Simulation summary

| Crystal | Space group | System | Functional | Remark | E_surf [J/m^2] |
|---|---|---|---|---|---|
| La2Bi4O9(100) slab | C2, monoclinic | - | DFT (r2SCAN) | may be polar | 0.63 |
| LaSb3Te6(10-17) slab | R3m, rhombohedral | - | r2SCAN+rVV10 | - | 0.46 |
| MgCoCrS4(110) slab | Imma, orthorhombic | - | DFT (r2SCAN) | - | 0.74 |
| RbBiF4(100) slab | Ama2, orthorhombic | - | DFT (r2SCAN) | perhaps lowered by a distortion | 0.27 |
| Al5CN4(01-12) slab | R3m, rhombohedral | - | DFT (r2SCAN) | - | 1.96 |
| Rb2Mo3O10(100) slab | C2/c, monoclinic | - | DFT (r2SCAN) | - | 0.20 |
| β1-Cu3Al | Fm-3m | (211) surface | DFT (r2SCAN) | - | 1.65 |
| V2H(100) slab | P42/mnm, tetragonal | - | DFT (r2SCAN) | - | 2.31 |
| SnGeSeS(012) slab | Pmc21, orthorhombic | - | r2SCAN+rVV10 | - | 0.40 |
| Y3AlPo6(221) slab | Cmc21, orthorhombic | - | DFT (r2SCAN) | - | 0.34 |
| W7N | I4/m | (310) surface | DFT (r2SCAN) | - | 3.01 |
| Mo2SiAs | P-6m2 | (10-10) surface | DFT (r2SCAN) | - | 2.19 |
| NaTlGa2Te3(131) slab | C2/m, monoclinic | - | r2SCAN+rVV10 | - | 0.35 |
| Li3SnGe2(111) slab | Cmcm, orthorhombic | - | r2SCAN+rVV10 | perhaps lowered by a distortion | 0.57 |
| Cs3TlSiTe4 | P-43n | (100) surface | r2SCAN+rVV10 | - | 0.22 |
| ScMgAl2(116) slab | P42/mmc, tetragonal | - | r2SCAN+rVV10 | - | 1.53 |
| LuPtSn(111) slab | F-43m, cubic | - | DFT (LDA) | - | 1.34 |
| Y2NF3(102) slab | P-4m2, tetragonal | - | DFT (r2SCAN) | may be polar | 0.88 |
| AgGaGeSe4 | I-4 | (121) surface | r2SCAN+rVV10 | - | 0.61 |
| Pd6TeO8(110) slab | Fm-3m, cubic | - | r2SCAN+rVV10 | - | 1.08 |
| Pt2SeS | P-4m2 | (103) surface | DFT (r2SCAN) | may be polar | 1.05 |
| LiMn3Ge2Te6 | C2/m | (001) surface | DFT (r2SCAN) | - | 0.31 |
| AlBPN | R3m | (01-18) surface | r2SCAN+rVV10 | - | 1.82 |
| Fe2Se3S(102) slab | Pm, monoclinic | no spin | r2SCAN+rVV10 | may be polar | 1.28 |